First-principles data

crystal  space group  case  functional  remark  E_f [eV]
Cd2Zn4S3Se3  P3m1, no. 156  V_S^{×} (site 3 of 3), 48-atom supercell, referenced to the pure elements  TM  doubtful: it includes the strain energy of another functional's geometry  3.72
W3MoS6Te2  P3m1, no. 156  V_S^{×} (site 4 of 6), 36-atom supercell, referenced to the pure elements  MACE-MPA-0+D3(BJ) (machine-learned potential)  -  3.54
WPt3  Pmmn, no. 59  W_Pt^{×} (site 2 of 2), 32-atom host supercell, W-rich regime  DFT (PBEsol)  -  0.09
ordered ZrBr2.5Cl0.5  Amm2, no. 38  V_Cl^{×}, 32-atom supercell, referenced to the pure elements  HSE06+D3(BJ)  doubtful: it includes the strain energy of another functional's geometry  4.69
Ge6SiC  R3m, no. 160  V_Ge^{×} (site 1 of 6), 32-atom supercell, referenced to the pure elements  DFT-LDA  doubtful: it includes the strain energy of another functional's geometry  2.18
SrY3Zn4  P4/mmm  neutral H interstitial, 32-atom cell, from the pure elements  DFT (PBEsol)  -  -0.41
cubic barium tin oxide  Pm-3m, no. 221  Ba_i^{×}, 40-atom supercell, referenced to the pure elements  HSE06 hybrid DFT  doubtful: it includes the strain energy of another functional's geometry  10.45
Y2CS  R-3m  neutral C-on-S antisite, 28-atom cell, from the pure elements  PET-OMat-S (machine-learned potential)  -  5.90